First-principles data

With hybrid DFT (HSE06), we obtain for ZrTaO4 [P21/c] a theoretical band gap of 0.0 eV.
Calculations on the (11-20) surface plane of Zr2Fe3Si [P63/mmc] with DFT (r2SCAN) yield a surface energy of 2.4 J/m2.
Calculations on Li2Mg3Si2 [R3m] with DFT (r2SCAN) yield a shear modulus of 44 GPa and a Young's modulus of 103 GPa.
Calculations on the (001) surface plane of Zr3SnO8 [Fmm2] with r²SCAN+rVV10 yield a surface energy of 1.4 J/m2.
With DFT (r2SCAN), we obtain for ScSe2 [C2/m] a shear modulus of 28 GPa and a Young's modulus of 70 GPa.
With strained cells' stresses (r²SCAN), we obtain for CaNb2O6 [Pbcn] a longitudinal modulus, as AMSET was given it of 181 GPa.
Calculations on Mn2Fe5Al [P4/mmm] with DFT (r2SCAN) yield a bulk modulus of 153 GPa.
Calculations on FeSi4P4 [P1] with DFT (r2SCAN) yield a shear modulus of 100 GPa and a Young's modulus of 235 GPa.
With DFT (r2SCAN), we obtain for Hf2SiAs3 [P-4m2] a coherence length without defects in r2SCAN of 783 nm, a London penetration depth without defects in r2SCAN of 61 nm, a product of λ and the phonons' mean square energy in r2SCAN of 174 meV² and a logarithmic mean energy of the phonons that couple of 14.9 meV.
Calculations on ScAlN2 [Pmc21] with hybrid DFT (HSE06) yield a theoretical least direct gap of 4.27 eV.
Calculations on H-LaBO3 with hybrid DFT (HSE06) yield a theoretical band gap of 6.2 eV.
With r²SCAN+D4, we obtain for CuSbS3 [R-3] a bulk modulus of 43 GPa.